{"compound": "SmRu4Sn6", "space_group": "I-42m", "method": "r2SCAN meta-GGA", "interband ε2 (0.5 eV)": 25, "interband ε2 (0.75 eV)": 11, "interband ε2 (1 eV)": 14, "interband ε2 (1.25 eV)": 18, "interband ε2 (1.5 eV)": 18, "interband ε2 (2 eV)": 15}
{"compound": "CaAuSb", "space_group": "P63mc, #186", "method": "r2SCAN meta-GGA", "interband ε2 (3 eV)": 16, "interband ε2 (5 eV)": 5.7}
{"compound": "Ti2PtSi2", "space_group": "C2/m, #12", "method": "r2SCAN meta-GGA", "interband ε2 (3 eV)": 14, "interband ε2 (5 eV)": 11}
{"compound": "Ta4W3", "space_group": "Cm", "method": "r2SCAN meta-GGA", "interband ε2 (0.5 eV)": 82, "interband ε2 (0.75 eV)": 57, "interband ε2 (1 eV)": 28, "interband ε2 (1.25 eV)": 20, "interband ε2 (1.5 eV)": 18, "interband ε2 (2 eV)": 20}
{"compound": "DyGa", "space_group": "Cmcm, #63", "method": "r2SCAN meta-GGA", "interband ε2 (0.5 eV)": 28, "interband ε2 (0.75 eV)": 28, "interband ε2 (1 eV)": 24, "interband ε2 (1.25 eV)": 19, "interband ε2 (1.5 eV)": 18, "interband ε2 (2 eV)": 15}
{"compound": "CoPd4Cu", "space_group": "P4/mmm, #123", "method": "r2SCAN meta-GGA", "interband ε2 (0.5 eV)": 63, "interband ε2 (0.75 eV)": 50, "interband ε2 (1 eV)": 40, "interband ε2 (1.25 eV)": 42, "interband ε2 (1.5 eV)": 32, "interband ε2 (2 eV)": 18}
{"compound": "Ca12Cu6Al", "space_group": "Im-3, #204", "method": "r2SCAN meta-GGA", "interband ε2 (0.5 eV)": 110, "interband ε2 (0.75 eV)": 61, "interband ε2 (1 eV)": 27, "interband ε2 (1.25 eV)": 15, "interband ε2 (1.5 eV)": 14, "interband ε2 (2 eV)": 11}
{"compound": "Sr2PdSn8", "space_group": "P4/mmm, #123", "method": "r2SCAN meta-GGA", "interband ε2 (0.5 eV)": 141, "interband ε2 (0.75 eV)": 108, "interband ε2 (1 eV)": 84, "interband ε2 (1.25 eV)": 61, "interband ε2 (1.5 eV)": 38, "interband ε2 (2 eV)": 21}
{"compound": "Mg2Ag4Zn3", "space_group": "C2/m", "method": "r2SCAN meta-GGA", "interband ε2 (3 eV)": 11, "interband ε2 (5 eV)": 2.6}
{"compound": "BaAgSn2S4", "space_group": "Cmcm, #63", "method": "r²SCAN+rVV10", "interband ε2 (0.5 eV)": 3.1, "interband ε2 (0.75 eV)": 5.3, "interband ε2 (1 eV)": 3.6, "interband ε2 (1.25 eV)": 3.8, "interband ε2 (1.5 eV)": 2.8, "interband ε2 (2 eV)": 4.1}
{"compound": "La4ZrN4", "space_group": "R-3m, #166", "method": "r²SCAN+rVV10", "interband ε2 (0.5 eV)": 64, "interband ε2 (0.75 eV)": 31, "interband ε2 (1 eV)": 19, "interband ε2 (1.25 eV)": 12, "interband ε2 (1.5 eV)": 5.5, "interband ε2 (2 eV)": 3.1}
{"compound": "Y3HfRu4", "space_group": "P4/mmm, #123", "method": "r2SCAN meta-GGA", "interband ε2 (3 eV)": 11, "interband ε2 (5 eV)": 11}
{"compound": "Ti4Fe3Pt", "space_group": "P4/mmm, #123", "method": "r2SCAN meta-GGA", "interband ε2 (0.5 eV)": 37, "interband ε2 (0.75 eV)": 36, "interband ε2 (1 eV)": 33, "interband ε2 (1.25 eV)": 31, "interband ε2 (1.5 eV)": 31, "interband ε2 (2 eV)": 19}
{"compound": "La4Pt7", "space_group": "C222, #21", "method": "r2SCAN meta-GGA", "interband ε2 (3 eV)": 15, "interband ε2 (5 eV)": 10}
{"compound": "Y3Os8B6", "space_group": "Fmmm, #69", "method": "r2SCAN meta-GGA", "interband ε2 (0.5 eV)": 88, "interband ε2 (0.75 eV)": 57, "interband ε2 (1 eV)": 46, "interband ε2 (1.25 eV)": 34, "interband ε2 (1.5 eV)": 25, "interband ε2 (2 eV)": 18}
{"compound": "HfZnGa", "space_group": "C2/m", "method": "r2SCAN meta-GGA", "interband ε2 (0.5 eV)": 38, "interband ε2 (0.75 eV)": 30, "interband ε2 (1 eV)": 28, "interband ε2 (1.25 eV)": 22, "interband ε2 (1.5 eV)": 18, "interband ε2 (2 eV)": 18}
{"compound": "Ni12CuB5", "space_group": "Immm, #71", "method": "r2SCAN meta-GGA", "interband ε2 (0.5 eV)": 117, "interband ε2 (0.75 eV)": 87, "interband ε2 (1 eV)": 52, "interband ε2 (1.25 eV)": 42, "interband ε2 (1.5 eV)": 32, "interband ε2 (2 eV)": 21}
{"compound": "YFeNi4", "space_group": "Cmmm, #65", "method": "r2SCAN meta-GGA", "interband ε2 (0.5 eV)": 61, "interband ε2 (0.75 eV)": 61, "interband ε2 (1 eV)": 52, "interband ε2 (1.25 eV)": 37, "interband ε2 (1.5 eV)": 31, "interband ε2 (2 eV)": 20}
{"compound": "Mg2Rh12B7", "space_group": "P-6, #174", "method": "r2SCAN meta-GGA", "interband ε2 (3 eV)": 13, "interband ε2 (5 eV)": 8.9}
{"compound": "Sc6Pt13In4", "space_group": "Im-3m", "method": "r2SCAN meta-GGA", "interband ε2 (3 eV)": 14, "interband ε2 (5 eV)": 5.8}
{"compound": "SrIrAl2", "space_group": "Cmcm, #63", "method": "r2SCAN meta-GGA", "interband ε2 (3 eV)": 6.3, "interband ε2 (5 eV)": 5.0}
{"compound": "CaLaPt2", "space_group": "Fm-3m, #225", "method": "r2SCAN meta-GGA", "interband ε2 (3 eV)": 10, "interband ε2 (5 eV)": 11}
{"compound": "ErMn12", "space_group": "I-4m2, #119", "method": "r2SCAN meta-GGA", "interband ε2 (3 eV)": 15, "interband ε2 (5 eV)": 8.3}
{"compound": "VPt2Ag", "space_group": "P4/mmm, #123", "method": "r2SCAN meta-GGA", "interband ε2 (3 eV)": 16, "interband ε2 (5 eV)": 6.4}